DFT results

| Formula | Symmetry | System | Functional | IP [eV] |
|---|---|---|---|---|
| orthorhombic Zn2HgS3 | #43 | (100) slab, S termination above HgZn2S, from the bulk band edges | HSE | 6.49 |
| cubic Sr3BaO4 | #221 | (210) slab, BaSrO2 termination above Sr2O2, from the bulk band edges | HSE | 3.89 |